Calculated properties

At the DFT-r2SCAN level, Zn at the Σ5 (210)[001] symmetric tilt grain boundary in bcc W (1.11 solute atoms per nm²) (remark: this method missed its lab check) shows a segregation energy at the most stable site, relative to the most stable site in bulk W (negative = bound) of -1.27 eV.